DFT-r2SCAN gives the Σ3 (112)[1-10] symmetric tilt CSL boundary in CsCl-type RuAl with Al substituted by Mo (Al-site substitution, d = 1.4 Å from the GB plane, GB area per solute 0.87 nm²) (remark: not checked against measurements; the host has moments that may be an artifact) an E_seg relative to a substitutional site in bulk RuAl (negative if bound) of 0.24 eV.

DFT-PBEsol gives S substituting for Ru at the coincidence interface of RuAl(110) with N-terminated TiN(111) (1.64 nm² of interface per solute atom, surface cell ratio 13:21, relative rotation 11.3°, residual TiN strain 1.7% / -1.2%) (remark: not checked against measurements; an idealized interface, with no sites tried inside the TiN) a segregation energy at the most stable site, relative to a substitutional site in bulk RuAl (negative = favorable segregation) of -1.43 eV.